Calculated properties

According to ωB97X-D3(BJ), the gas-phase reaction Mo(N(CH3)2)4 + cyclo[NHSiH2NHSiH2] → Mo(cyclo[NSiH2NHSiH2])(N(CH3)2)3 + HN(CH3)2 (second reactant: a molecular model of a silazane ring of two Si; surface modeled: silicon nitride) has a length of the newly formed Mo–N bond in the first product of 1.96 Å, a Mayer bond order of the new Mo-N bond in the first product of 0.84, a Hirshfeld charge of Mo in the first product of 0.67 e, a length of the newly formed H–N bond in the second product of 1.01 Å and a Mayer bond order between the newly bonded H and N atoms in the second product of 0.98.

At the ωB97X-D3(BJ) level, the gas-phase protolysis Mo(CH2CHCH2)Cp(CO)2 + HN(CH3)2 → Mo(N(CH3)2)Cp(CO)2 + CH3CHCH2 shows a length of the newly formed Mo–N bond in the first product of 1.95 Å, a Mayer bond order of the new Mo-N bond in the first product of 0.90, a Hirshfeld charge of Mo in the first product of 0.40 e, a length of the newly formed H–C bond in the second product of 1.10 Å and a Mayer bond order between the newly bonded H and C atoms in the second product of 0.96.